DFT results

- a-In-Ga-O (cation ratio In:Ga = 2:1), O atom (bonded to 3 In and 1 Ga; 3.16 Å from the defect) at interstitial H (charge -1; as H on metal; nearest metals In at 1.9 Å, Ga at 2.4 Å, In at 2.6 Å, Ga at 2.9 Å and In at 3.0 Å): LAK on r2SCAN geometries (remark: such values missed their lab check; a learned potential made the glass; usually not the lowest form at this charge) oxygen-17 quadrupolar coupling C_Q -3.69 MHz
- amorphous Ga-Zn oxide (Ga:Zn = 5:1), O atom (bonded to 3 Ga at 1.82 to 1.95 Å) (the lower in coupling of 2 such), defect-free, quenched sample 1: r2SCAN with semicore states (remark: such values missed their lab check; a learned potential made the glass) oxygen-17 quadrupolar coupling C_Q 5.60 MHz
- gas-phase reaction InH3(NH2Me) → InH3 + MeNH2: CCSD(T)//PBE0-D3(BJ) BDE_298 84.6 kJ/mol
- formation of the SiF⁺/OH⁻ ion pair in electron collisions with free SiF(OH) molecules: B2GP-PLYP-D3(BJ)//ωB97X-D3(BJ) (remark: not checked against measurements) thermodynamic threshold energy at 0 K 11.05 eV
- TiO<sub>2</sub> in the anatase structure with Ti-site substitution of 1 C per 8 f.u., stress-free, space group P1, the ideal anatase cell's axes a ≤ b: PBEsol on r2SCAN+rVV10 geometries (remark: not checked against measurements) mean Born effective charge Z*<sub>aa</sub> of O -2.84 e, ⟨Z*<sub>bb</sub>⟩ of O -2.60 e, site-averaged BEC of O along c -2.51 e
- clean Si(001)-2×1, reaction SiH4(g) → SiH3* + H* (dissociative adsorption) at facing atoms of two dimer rows (bare Si and bare Si), 2.36 nm² cell: RPBE//r2SCAN+rVV10 (remark: not checked against measurements) adsorption energy before reaction (negative if bound) 0.16 eV
- reduced-density amorphous InGaZnO<sub>4</sub> (ρ = 5.53 g cm⁻³), Ga atom (bonded to 4 O at 1.83 to 1.91 Å), quenched structure 7, no defects: DFT (r2SCAN) (remark: such values missed their lab check; a learned potential made the glass) ⁷¹Ga QCC (C_Q) -18.3 MHz, electric field gradient asymmetry parameter 0.13
- Si0.5Ge0.5(100)-(2×1), with one H on each dimer atom, after replacing 6.5 H per nm² by Cl, removal of one surface atom as GeCl4(g), 1.23 nm² cell: RPBE//r2SCAN+rVV10 (remark: not checked against measurements; an upper bound; one random arrangement of the alloy) removal energy at the easiest site found, with any ligands taken from the surface 5.11 eV
- hydroxylated α-Al<sub>2</sub>O<sub>3</sub>(0001) with 15.3 × 10¹⁴ bridging OH cm⁻² and 4.4 × 10¹⁴ adsorbed HCl cm⁻², 1.37 nm² surface cell: r2SCAN+rVV10 initial mean Bader charge of surface O later bonded to 1 added H -1.50 e, q_O from Bader analysis, averaged over surface O with 1 bonded added H, after modification -1.42 e, mean d(O–Al) of intact back bonds, pre-modification, surface O receiving 1 added H 1.871 Å, average backbond length to Al after the modification for surface O bound to 1 of the added H (intact backbonds only) 1.979 Å
- bare Ru(0001), reaction Ru(chd)(CO)3 → Ru(chd)(CO)2* + CO* (Ru(chd)(CO)3 = tricarbonyl(1,3-cyclohexadiene)ruthenium) at a full inhibitor layer of aniline (bound by aniline → C6H6N* + ½ H2; 1.9 per nm²), 1.57 nm² cell: rev-vdW-DF2//r2SCAN+rVV10 (remark: not checked against measurements) reaction energy with the products still adsorbed, referenced to the separated reactants -3.92 eV
- α-cristobalite SiO<sub>2</sub>(101) with a single-silanol density of 4.9 nm⁻², band of the bend of CH bonded to two C and Hf (mixed with the C-C stretch of CH bonded to two C and Hf; the 3rd highest in wavenumber of 5 such; 2 modes per cell) at the reacting site before the step O-Hf(C5H5)(NMe2)2* → O-HfH(C5H5)(NMe2)* + MeN=CH2 (earlier: HfCp(NMe2)3 binds at O-H and loses NMe2 as HNMe2), cell area 1.6 nm²: DFT (PBEsol) (remark: such values missed their lab check in r2SCAN+rVV10) intensity-weighted band center in the harmonic approximation 1005 cm⁻¹
- hydroxylated monoclinic HfO<sub>2</sub> (-111) surface with 2.3 terminal OH/nm² and 2.3 bridging OH/nm², etch step *Hf + *OH + HCl(g) + H2O(g) → *Hf-Cl + H2O(g) + H2O(g) (HCl turning OH into H2O, with H2O as the proton's relay), 1.31 nm² surface cell: r2SCAN+rVV10 (remark: not checked against measurements; a better way to the gas may need less) desorption energy (E<sub>des</sub>) of both product molecules 2.68 eV
- gas-phase reaction Si(OCH3)3(CH2CH2CH3) + cyclo[OSiH2OSiH2OSiH2] → Si(OCH3)2(CH2CH2CH3)(OSiH2OSiH2OSiH2OCH3), second reactant: a molecular model of a siloxane ring of three Si; surface modeled: silica: transition-state theory with Eckart tunneling on PW6B95-D3(BJ)//ωB97X-D3(BJ) (remark: not checked against measurements; a lower saddle may exist) log₁₀ of the second-order rate constant (cm³ molecule⁻¹ s⁻¹) in the infinite-pressure limit at 100 °C -21.8, log₁₀ of the second-order rate constant (cm³ molecule⁻¹ s⁻¹) in the infinite-pressure limit at 200 °C -20.8, log₁₀ of the second-order rate constant (cm³ molecule⁻¹ s⁻¹) in the infinite-pressure limit at 300 °C -20.1, log₁₀ of the second-order rate constant (cm³ molecule⁻¹ s⁻¹) in the infinite-pressure limit at 400 °C -19.5
- hydroxylated m-ZrO<sub>2</sub>(-111) surface (4.5 bridging OH/nm²), H2 adsorbed on a full inhibitor layer of butylphosphonic acid (bound by BuPO3H2 + OH* → PC4H10O3* + H2O; 4.5 per nm²), 1.33 nm² supercell: rev-vdW-DF2//r2SCAN+rVV10 (remark: r2SCAN+rVV10 missed its lab check on layers' densities and losses; the reference surface relaxed to a lower form) adsorption energy of the intact molecule, negative when bound -0.07 eV
- CH<sub>2</sub>CHCH on Rh(211): rev-vdW-DF2 nearest surface Rh distance from adsorbate C 2.02 Å, internal C-H bond length of the adsorbate 1.10 Å, longest C–C bond in the adsorbed species 1.45 Å
- gas-phase dissociation RuCpEt(CO)2 → RuEt(CO)2 + Cp: r2SCAN-D4//ωB97X-D3(BJ) (remark: not checked against measurements) bond dissociation energy (BDE) at 0 K 3.63 eV